Simulation summary

SnAu2Sb (space group #6) was studied in SevenNet-0 (machine-learned potential), where its incompressibility equals 74 GPa.
LaRh2ZnIn2 (space group Cccm) was studied in SG4 (remark: doubtful: it includes the strain energy of another functional's geometry), where its mixing energy relative to LaRh2Zn3 and LaRh2In3 in the P6/mmm structure equals 11.50 meV/atom.